Calculated properties

solid Al2(C8H5F3NO)2(OtBu)4 (C8H5F3NO has SMILES [O-]C(=Cc1ccccn1)C(F)(F)F), molecular crystal, space group P21/c, Z = 4 in the primitive cell by rev-vdW-DF2 (remark: this method missed its lab check on differences between like compounds; this functional's sublimation energies depend on the pseudopotentials) => static sublimation energy without vibrational contributions 166.2 kJ/mol, enthalpy of sublimation at 298 K, estimated as the static sublimation energy minus 2RT 161.2 kJ/mol, negative of the intermolecular lattice energy 173.5 kJ/mol, monomer relaxation energy E(optimized) − E(crystal geometry) -7.3 kJ/mol
electron-impact ion-pair formation from gas-phase RuOI giving RuO⁺ and I⁻ by B2GP-PLYP-D3(BJ)//ωB97X-D3(BJ) (remark: not checked against measurements; a ground state's spin is unsure) => thermodynamic threshold (T = 0 K) 8.10 eV
amorphous Si3N4 with 4.3 NH2 and 4.3 NH per nm², reaction [C2H3O2]* + RuCpEt(CO)2 → [C2H3O2]Ru(C5H5)Et(CO)* + CO (RuCpEt(CO)2 = dicarbonyl(cyclopentadienyl)(ethyl)ruthenium) at a full inhibitor layer of acetic acid (bound by AcOH + NH2* → C2H3O2* + NH3; 4.3 per nm²), 1.16 nm² cell by HSE06-D3(BJ)//r2SCAN+rVV10 (remark: not checked against measurements; its edge-sharing tetrahedra may be unusually reactive; one patch of a glass that a learned potential made; the slab has a lower form) => reaction energy to the adsorbed products, relative to the separated reactants 1.02 eV
gallium- and scandium-doped Pca2_1 ZrO₂ with the two dopants on 6.25% and 6.25% of the cation sites respectively and 3.12% of the O sites vacant for charge compensation, zero stress, single Zr₂₈Ga₂Sc₂O₆₂ SQS, single domain, axis 1 ∥ long axis, axis 3 ∥ P (fluorite reference) by HSE (remark: not checked against measurements; the polar phase is strongly distorted) => stiffness coefficient C11 281 GPa, stiffness coefficient C22 381 GPa, stiffness coefficient C33 379 GPa, stiffness coefficient C23 133 GPa, stiffness coefficient C13 91 GPa, stiffness coefficient C12 120 GPa
Cu vacancy on Al/Cu-terminated D513 Cu2Al3(10-10), non-reconstructed surface, lowest-γ termination by RPBE (remark: the same calculation in r2SCAN missed its lab check on pure metals' adatoms; its lowest form is Cu vacancy plus Al on Cu's site plus Cu on Al's site; this ideal face wouldn't be stable in equilibrium) => migration barrier parallel to [010] 1.22 eV, migration energy in the [010] direction referenced to the lowest metastable state on the path 1.19 eV, migration barrier across [010] 0.80 eV, ΔE_mig (⊥ [010], relative to lowest metastable state on path) 0.77 eV
gaseous IrCl(PF3), name: chloro(trifluorophosphine)iridium by ωB97M-V without VV10//ωB97X-D3(BJ) (remark: not checked against measurements) => rotationally averaged electronic polarisability in the static limit 11.6 Å^3
platinum (Fm3̄m), indium on the platinum sublattice at the γ_us configuration for (111) slip by 1/6[112̄] by RPBE on r2SCAN geometries (remark: not checked against measurements) => E_seg at the site nearest the fault plane, negative for binding -0.120 eV
gaseous InMe(SMe), name: (methanethiolato)(methyl)indium by binary-encounter-Bethe (BEB) theory on Hartree-Fock orbitals with an ωB97M-V threshold (remark: not checked against measurements) => total electron ionization (EI) cross-section maximum 14.2 Å², electron energy at the ionization cross section maximum 67 eV
a-Al₂O₃ (7.2 OH/nm²), reaction [C6H6N]* + MoCp2H2 → H* + [C6H6N]MoH(C5H5)2 (MoCp2H2 = bis(cyclopentadienyl)dihydridomolybdenum) at a full inhibitor layer of aniline (bound by aniline + OH* → C6H6N* + H2O; 4.5 per nm²), less one molecule per cell,, 1.11 nm² of surface per supercell by rev-vdW-DF2//r2SCAN+rVV10 (remark: not checked against measurements; one patch of a glass that a learned potential made; the slab has a lower form) => reaction energy to the fully separated products, referenced to the separated reactants 1.46 eV
gas-phase dissociative electron attachment e⁻ + SnMe3(NHtBu) → SnMe2(NHtBu)⁻ + CH3 by ωB97M-V//ωB97X-D3(BJ) (remark: not checked against measurements) => thermodynamic threshold (T = 0 K) 1.17 eV
polar orthorhombic Pca2₁ Hf₀.₅Zr₀.₅O₂ with an O vacancy at the 180° domain wall on (100), with the tetragonal pattern reversed and the polar layers in register, cations ordered in planes that alternate along c, charge +2, defect at (0.25, 0.75, 0.25) of the non-polar parent's cell, 3-fold O site, one defect per 51 Å² of wall, wall moving with oxygen crossing the cation plane by PBEsol on r2SCAN+rVV10 geometries (remark: not checked against measurements; the wall slides freely from some places; the top may be too high, as the path runs back on itself; a well on the path isn't counted; uncorrected for its images' field, which can attract the wall) => overall migration barrier of the domain wall past the defect in the easier direction 1.160 eV, overall energy barrier for the domain wall to pass the defect, harder direction 1.235 eV
Si-N cleavage reaction in the SiN_x wet etch by aqueous HF (model cluster Si(NH₂)₃-NHSiH₃), plus 3 explicit H2O, etchant conc. 1 M, proceeding associatively by ωB97M-V/SMD//B3LYP-D4 (remark: this method missed its lab check) => electronic energy of the reactant complex relative to the isolated reactants -64.2 kJ/mol, electronic energy of the first saddle point (Si–F bond formation) measured from the separated reactants -58.9 kJ/mol, electronic energy change from the separated reactants to the first intermediate (adduct) -117.5 kJ/mol, electronic energy of the hydrogen-transfer transition state (TS2) referenced to the infinitely separated reactants -55.9 kJ/mol, ΔE_el(separated reactants → adduct IM2) -57.1 kJ/mol, TS3 electronic energy (H transfer, vs. free reactants) -49.7 kJ/mol